DFT results

- VOF (P41212), neutral V vacancy, 24-atom cell: r²SCAN+rVV10 net spin moment of the cell 11 μB, largest spin moment on one atom 1.589 μB
- Ba$_4$Zr$_3$O$_{10}$ (I4/mmm), P$_\text{O}$ (site 3 of 4), 1 in 20: PBEsol (remark: doubtful) net spin moment of the cell 0.333 μB, largest spin moment on one atom 0.184 μB
- KCuHfS$_3$ (Cmcm), neutral Cu$_\text{Hf}$, 36-atom cell: r2SCAN (remark: doubtful: the moment doesn't fit the electron count, so bands are partly filled on this k-mesh) net spin moment of the cell 2.602 μB, largest spin moment on one atom 0.464 μB
- Ca$_5$Ir$_3$O$_{12}$ (P$\bar{6}$2m), Co$_\text{Ir}$, 1 in 6: HSE06 net spin moment of the cell 0.000 μB, largest spin moment on one atom 3.010 μB
- ScNiF$_5$ (C2/c), neutral V$_\text{F}$ (3-fold site), 28-atom cell: r²SCAN+rVV10 (remark: not the ground state) net spin moment of the cell 7 μB, largest spin moment on one atom 1.766 μB
- rock-salt CrN (Fm-3m), Si substituting for Cr, 1 in 16: PBEsol (remark: not the ground state; doubtful) net spin moment of the cell 29.19 μB
- half-Heusler TaCoSn, Ti$_\text{Ta}$, 1 in 8: PBEsol (remark: doubtful) net spin moment of the cell 0.283 μB, largest spin moment on one atom 0.038 μB
- InAlAsSb (P3m1), neutral Al-on-Sb antisite, 36-atom cell: HSE06 (remark: doubtful) net spin moment of the cell 0.500 μB, largest spin moment on one atom 0.096 μB